Simulation summary

Fe1 Li1 O6 Se2 [I-42d] / r2SCAN+U shifted to the HSE06 gap / threshold energy for direct absorption of 1 per micrometer: 3.90 eV / calculated excess of the optical onset over the energy gap: 0.02 eV / threshold energy for direct absorption of 10 per micrometer: 3.98 eV / optical absorption coefficient for vertical transitions at a wavelength of 589 nm: 0.00 per μm / ideal solar cell efficiency for a 0.5 μm thick absorber with direct absorption only: 0.1 %
sodium promethium thulium telluride Na4PmTm3Te8 [R-3m] / r2SCAN+rVV10 / hole eff. mass (ab plane): 0.36 mₑ / mh* (∥ c): 2.5 mₑ
KCuPuBr5 [C2/c] / DFT-HSE06 / calculated direct gap Eg^dir: 2.71 eV
Hf2 La2 O5 Te2 [I4/mmm] / DFT-HSE06 / calculated Eg: 2.04 eV
calcium gold silicide Ca2AuSi [P21/m] / DFT-r2SCAN / N(EF) including spin-orbit coupling: 0.48 per eV per atom
sodium gallium fluoride Na3GaF6 [R-3] / DFT-r2SCAN / volume: 12.5 Å³ per atom
cesium strontium neptunium oxide Cs2SrNpO6 [Fm-3m] / DFT-r2SCAN / interband contribution to ε2 at 3 eV: 4.8 / interband contribution to ε2 at 5 eV: 2.2
Ge1 Rb3 Se8 U3 [R-3m] / r2SCAN+rVV10 / occupied Ge 4s band center relative to the Fermi level: -6.92 eV / number of electrons in occupied 4p states per Ge atom: 1.8 / number of electrons in occupied 4p states per Se atom: 4.6 / occupied Se 4p band center relative to the Fermi level: -2.92 eV